Computed values

Na₂Li₉Ti₁₉WB₄₈ (P6mm) | r2SCAN | total magnetic moment per atom: 0.00 μB/atom
K₂Ta₃Ru₈In₂Sn₅ (P-4m2) | r2SCAN+rVV10 | total magnetic moment per atom: 0.00 μB/atom